| compound | case | functional | remark | mean distance from H to 2 O neighbours (for the defect's H, 70-site cell, one k-point) [Å] | distance H···O (to the nearest acceptor that the defect's H faces, 70-site cell, one k-point) [Å] | bond length O-H (the shortest at the defect, 70-site cell, one k-point) [Å] |
|---|---|---|---|---|---|---|
| A-lanthana | H-O pair (Hᵢ–Oᵢ), defect charge -1, 6-fold O site, point group C2h | RPBE at r2SCAN's lattice | the structure may be metastable in r2SCAN | 1.167 | 1.168 | 1.166 |